| formula | space group | case | theory | remark | site-exchange energy for two neighboring atoms [eV] |
|---|---|---|---|---|---|
| KNO2 | Cm | N and O on each other's sites, charge: 0 | DFT-r2SCAN | - | 3.63 |
| Mn2Ga2Si | P-3m1 | Ga and Si on each other's sites, charge: 0 | DFT-r2SCAN | - | 0.17 |
| NiTa2O6 | P42/mnm | Ni and Ta on each other's sites, charge: 0 | r2SCAN+U | - | 0.83 |
| Zr2AlC MAX phase | - | aluminum–zirconium anti-site defect pair, charge: 0 | DFT-r2SCAN | - | 3.15 |
| Zr2Si | I4/mcm | silicon–zirconium anti-site defect pair, charge: 0 | DFT-r2SCAN | - | 4.31 |
| Nb5Te4 | I4/m | niobium–tellurium anti-site defect pair, charge: 0 | DFT-r2SCAN | ends as another defect, in which an exchanged atom lies far from the site that it was given | 2.74 |
| ZnC4O4·2H2O | C2/c | carbon–oxygen anti-site defect pair, charge: 0 | DFT-r2SCAN | ends as another defect, in which an exchanged atom lies far from the site that it was given | 0.01 |
| BiGa2Al(BO3)4 | C2 | aluminum–gallium anti-site defect pair, charge: 0 | DFT-r2SCAN | - | -0.08 |
| epsilon-Ag3Sn | Pmmn | Ag and Sn on each other's sites, charge: 0 | DFT-r2SCAN | - | 0.44 |
| Si2(CN2)N2 | Aea2 | carbon–nitrogen anti-site defect pair, charge: 0 | DFT-r2SCAN | - | 2.93 |
| Lu2Si2O7 | C2/m | Lu and Si on each other's sites, charge: 0 | DFT-r2SCAN | - | 4.27 |
| L12 Mn3Ir | - | iridium–manganese anti-site defect pair, charge: 0 | DFT-r2SCAN | - | 0.89 |
| CsEuSiS4 | P2_12_12_1 | europium–silicon anti-site defect pair, charge: 0 | r2SCAN+rVV10 | ends as another defect, in which an exchanged atom lies far from the site that it was given | 2.43 |
| Bi2Cu2O2SeS | P4mm | bismuth–copper anti-site defect pair, charge: 0 | DFT-r2SCAN | - | 2.92 |
| Zr6CuBi2 | P-62m | bismuth–copper anti-site defect pair, charge: 0 | DFT-r2SCAN | - | 1.55 |
| SrRuO3 | C222_1 | ruthenium–strontium anti-site defect pair, charge: 0 | DFT-r2SCAN | ends as another defect, in which an exchanged atom lies far from the site that it was given | 4.51 |
| ordered Mg0.5Zn0.5O | R-3m | magnesium–zinc anti-site defect pair, charge: 0 | DFT-r2SCAN | - | -0.03 |
| RuIrO4 | I4_1md | iridium–ruthenium anti-site defect pair, charge: 0 | DFT-r2SCAN | - | 0.05 |
| Ba2Zn4GaSi3 | P-4m2 | Si and Zn on each other's sites, charge: 0 | DFT-r2SCAN | - | 0.00 |
| Zr4CN3 | Pm-3m | carbon–nitrogen anti-site defect pair, charge: 0 | DFT-r2SCAN | - | -0.03 |
| Sr2ScF7 | P2_1/c | scandium–strontium anti-site defect pair, charge: 0 | DFT-r2SCAN | - | 1.90 |
| D022 NbPd3 | - | niobium–palladium anti-site defect pair, charge: 0 | DFT-r2SCAN | - | 1.80 |
| Y3Rh3Ga8 | Immm | gallium–rhodium anti-site defect pair, charge: 0 | DFT-r2SCAN | - | 0.39 |
| V3S4 | P6_3/m | sulfur–vanadium anti-site defect pair, charge: 0 | DFT-r2SCAN | ends as another defect, in which an exchanged atom lies far from the site that it was given | 6.38 |
| Y2Rh3Sn5 | Cmc21 | Sn and Y on each other's sites, charge: 0 | DFT-r2SCAN | - | 1.44 |
| ordered Sn0.25Ge0.75 | P-4m2 | germanium–tin anti-site defect pair, charge: 0 | DFT-r2SCAN | - | -0.18 |
| Rb2W3O9(TeO3) | P31c | tellurium–tungsten anti-site defect pair, charge: 0 | DFT-r2SCAN | - | 1.71 |
| BaCr2As2 | I4/mmm | arsenic–chromium anti-site defect pair, charge: 0 | DFT-r2SCAN | - | 4.01 |
| BaMo3O10 | P21/c | Ba and Mo on each other's sites, charge: 0 | DFT-r2SCAN | ends as another defect, in which an exchanged atom lies far from the site that it was given | 2.50 |
| Y5Cu2Te | I4/mcm | copper–tellurium anti-site defect pair, charge: 0 | DFT-r2SCAN | - | 1.27 |
| Nb3Rh | Pm-3n | Nb and Rh on each other's sites, charge: 0 | DFT-r2SCAN | - | 1.03 |
| Hf5Si3 | P6_3/mcm | hafnium–silicon anti-site defect pair, charge: 0 | DFT-r2SCAN | - | 4.82 |